DFT results

According to r2SCAN+rVV10, Ba<sub>2</sub>I<sub>2</sub>O (No. 72) has an average net Bader charge per Ba atom of 1.50 e, an average net Bader charge per O atom of -1.43 e and an average net Bader charge per I atom of -0.79 e.
According to r2SCAN+rVV10, Pb<sub>2</sub>Te<sub>3</sub>Tl<sub>2</sub> (No. 12) has an average net Bader charge per Tl atom of 0.37 e, an average net Bader charge per Pb atom of 0.70 e and an average net Bader charge per Te atom of -0.72 e.
According to DFT-r2SCAN, ordered Mg<sub>0.25</sub>Cd<sub>0.75</sub>O (No. 65) has an average net Bader charge per Mg atom of 1.76 e, an average net Bader charge per Cd atom of 1.24 e and an average net Bader charge per O atom of -1.37 e.
According to DFT-r2SCAN, LaMg<sub>2</sub>SiSn (No. 107) has an average net Bader charge per La atom of 1.41 e, an average net Bader charge per Mg atom of 1.49 e, an average net Bader charge per Sn atom of -2.08 e and an average net Bader charge per Si atom of -2.31 e.